{"formula": "cubic Ir₇In", "sg": "Fm3̄m", "case": "neutral antisite Ir on the In sublattice (Ir_{In}), indium-rich, 32 atoms/cell", "xc": "DFT (LDA)", "remark": "doubtful", "defect formation energy [eV]": -0.17}
{"formula": "orthorhombic Ti₃Pd₄Al", "sg": "Pmma", "case": "neutral missing Ti atom (v_{Ti}) (site 3 of 3), 32-atom simulation cell, with respect to the elemental phases", "xc": "SevenNet-l3i5 (machine-learned potential)", "defect formation energy [eV]": 1.30}
{"formula": "tetragonal Sc₂Ti₂Sn₂O", "sg": "I4/mmm", "case": "neutral interstitial N (Nᵢ), 35-atom simulation cell, with respect to the elemental phases", "xc": "DFT (LDA)", "remark": "doubtful: it includes the strain energy of another functional's geometry", "defect formation energy [eV]": -2.07}
{"formula": "tetragonal Hf₅Cu₃", "sg": "P4/mmm", "case": "neutral missing Hf atom (v_{Hf}) (site 3 of 3), hafnium-rich, 32 atoms/cell", "xc": "PET-OMat-S (machine-learned potential)", "defect formation energy [eV]": 3.14}
{"formula": "rhombohedral Ga₆AlPAs₆", "sg": "R3m", "case": "neutral interstitial Al (Alᵢ), 42-atom simulation cell, with respect to the elemental phases", "xc": "SevenNet-0 (machine-learned potential)", "defect formation energy [eV]": 1.84}
{"formula": "monoclinic YSc₂GaN₄", "sg": "Pm", "case": "neutral missing N atom (v_{N}) (next to 1 Ga, 1 Sc and 2 Y), 32-atom simulation cell, with respect to the elemental phases", "xc": "MACE-MPA-0 (machine-learned potential)", "defect formation energy [eV]": 2.59}
{"formula": "Hf3S4Se2", "sg": "P31m", "case": "neutral S vacancy (site 1 of 2), 27-atom cell, from the pure elements", "xc": "rev-vdW-DF2", "remark": "doubtful: it includes the strain energy of another functional's geometry", "defect formation energy [eV]": 4.29}
{"formula": "Fe6AlSn", "sg": "P4/mmm", "case": "neutral Fe vacancy (next to 8 Fe), 32-atom cell, from the pure elements", "xc": "PET-OMat-S (machine-learned potential)", "defect formation energy [eV]": 1.73}
{"formula": "tetragonal Al₃P₂As", "sg": "P4̄m2", "case": "neutral missing Al atom (v_{Al}) (site 2 of 4), 48-atom simulation cell, with respect to the elemental phases", "xc": "PET-OMat-S (machine-learned potential)", "remark": "doubtful: the cell, or its vacuum, may be too small for this result", "defect formation energy [eV]": 3.93}
{"formula": "monoclinic Mg₃Cd₂HgS₆", "sg": "Cm", "case": "neutral missing Cd atom (v_{Cd}) (site 2 of 2), 36-atom simulation cell, with respect to the elemental phases", "xc": "revTPSS", "remark": "doubtful: it includes the strain energy of another functional's geometry", "defect formation energy [eV]": 4.07}
{"formula": "rhombohedral PtPd₃Bi₈", "sg": "R3̄", "case": "neutral antisite Bi on the Pd sublattice (Bi_{Pd}), 24-atom simulation cell, with respect to the elemental phases", "xc": "DFT-HSE06", "remark": "doubtful: it includes the strain energy of another functional's geometry", "defect formation energy [eV]": 1.72}
{"formula": "tetragonal Sc₅As₄Se", "sg": "I4/m", "case": "neutral interstitial Sc (Scᵢ), 30-atom simulation cell, with respect to the elemental phases", "xc": "r2SCAN+SOC", "remark": "doubtful: it includes the strain energy of another functional's geometry", "defect formation energy [eV]": 4.57}